Compound; Symmetry; System; Theory; Remark; Result
ordered W0.5Mo0.5Te2; P-6m2; W-site Fe, 1-in-4 replacement; PET-OMat-S (machine-learned potential); doubtful: it includes the strain energy of another functional's geometry; energy of substitution 0.82 eV
ordered Zr0.5Hf0.5N; P4/mmm; neutral Hf-on-Zr antisite defect, supercell size: 32 atoms; LDA; -; N(E) within ~0.4 eV of EF 0.291 states/eV per atom
HfPtGe2; Pmn2_1; (100) slab, 3.9-Å-thick slab; GGA-PBE; -; E_surf 1.12 J/m2
ordered Sn0.125Si0.375Ge0.5; Cm; Ge-site C (site 3 of 4), 25% C doping; GGA-PBE; -; computed energy of the lowest unoccupied state relative to the highest occupied state 0.000 eV